1. tetragonal Sr2GaNbO6 in No. 87: r2SCAN meta-GGA formation enthalpy -2.98 eV/atom